First-principles data

We ran r²SCAN+rVV10 on Sn₂WO₇ [Pmma] and found that its density ρ is 6.55 g/cm3, its decomposition energy ΔE_d (compound minus competing phases) is 179 meV atom⁻¹ and its cohesive energy E_c is 5.45 eV per atom.